Calculated properties

Pr2SeS2 [P-3m1]
functional: r²SCAN+rVV10
remark: 4f moments left out
magnetic moment per atom: 0.00 μ_B/atom